First-principles data

Within DD-r2SCAN, F on O's site next to a vacancy of Zn in wurtzite ZnO [P63mc] (net spin 2 μB at charge +1 and 1 μB at charge 0) (remark: such values missed their lab check) is found to have a PL FWHM (0 K, electron capture, initial charge +1) of 0.44 eV.
Within HISS, Ge on Hf's site near the interface of amorphous HfO2 on amorphous SiO2 (0.1 Å into the amorphous HfO2 from interface 2, at a site bonded to 7 O) (remark: one site in one model; a metastable level in HSE06; includes a wider rearrangement of the stack; not converged with the cell's size; the same calculation in HSE06 missed its lab check) is found to have a (-1/-2) charge transition level above the VBM of amorphous HfO2 of 3.10 eV.
the reaction AlH(CH3)2* → Al(CH3)2* + H* on Al/Ir-terminated IrAl(110) precovered with 7.8 Cl per nm² (1.02 nm² cell) was studied in harmonic transition-state theory on r2SCAN+rVV10//rev-vdW-DF2 (remark: the same calculation in rev-vdW-DF2 missed its lab check on clean surfaces' barriers; the saddle has no imaginary mode on a rigid slab; the layer rearranges into a higher form than its reference, and a lower one may exist; the saddle is mainly another motion than the bond's breaking), where its common logarithm of the rate constant of the back reaction in s⁻¹ per site, at 300 °C and unit coverages equals 5.5.
Within binary-encounter-Bethe (BEB) theory on G0W0 levels//ωB97X-D3(BJ), gaseous FeH2(CO) (name: carbonyldihydridoiron) (remark: not checked against measurements; a ground state's spin is unsure) is found to have a 70 eV total electron ionisation (EI) cross-section of 7.49 Å², a 100 eV total electron ionisation (EI) cross-section of 7.57 Å², a 200 eV total electron ionisation (EI) cross-section of 6.53 Å², a 500 eV total electron ionisation (EI) cross-section of 4.19 Å² and a 1000 eV total electron ionisation (EI) cross-section of 2.66 Å².